DFT results

Ru6Pt4CuNiAl4 (I4/mmm) / vdW-DF2 / electronic DOS in a window of about ±0.4 eV centered on the Fermi energy 0.914 states/eV per atom